First-principles data

| Compound | Space group | System | Functional | Remark | Result |
|---|---|---|---|---|---|
| zinc-blende GaAs | F-43m | B on Ga's site next to a vacancy of As, net spin 1 μB at charge 0 and 0 μB at charge -1, in a metastable form at charge 0 | DFT (r2SCAN) | the same atoms are lower as another defect; a lower electronic state was found; the pair isn't bound at some charges; one vibration describes it poorly; from an extrapolated curve; such barriers missed their lab check, and real ones can be far lower | ΔE_b for hole capture, q = -1 (classical, from potential energy curves along the configuration coordinate) 0.52 eV |
| amorphous In-Ga oxide (In:Ga = 1:5) | - | O atom (bonded to 3 Ga; 3.69 Å from the defect) at an O vacancy with two H 4.0 and 5.8 Å away (charge +2; as one H on metal and a hydroxyl; the missing O was bonded to 3 Ga; the metals nearest to the vacant site are Ga at 2.1 Å, Ga at 2.2 Å, Ga at 2.6 Å, Ga at 2.8 Å and Ga at 3.0 Å) | DFT (r2SCAN) | such values missed their lab check; a learned potential made the glass; includes a lasting rearrangement of the glass | NQCC C_Q for ¹⁷O 6.08 MHz; EFG asymmetry parameter η 0.48 |
| InGaZnO4 quenched into the amorphous state at 3 K ps⁻¹ | - | O atom (bonded to 1 In, 1 Ga and 2 Zn; 2.86 Å from the defect) at an O vacancy (charge +2; the missing O was bonded to 3 Ga; nearest metals Ga at 1.6 Å, Ga at 2.1 Å, Ga at 2.7 Å, Ga at 2.7 Å and In at 3.2 Å) | LAK on r2SCAN geometries | such values missed their lab check; a learned potential made the glass; includes a lasting rearrangement of the glass | NQCC C_Q for ¹⁷O -2.46 MHz |
| bare Si(001) slab with the (2×1) reconstruction | - | band of the symmetric B-H stretch of BH2 bonded to Si (one mode per cell) at the reacting site after the step BH3(g) → BH2* + H* (at the two atoms of one dimer (bare Si and bare Si)), 2.4 nm² cell | r2SCAN+rVV10 | not checked against measurements; the product may have lower forms | IR intensity per cell with the field normal to the surface 25 km/mol |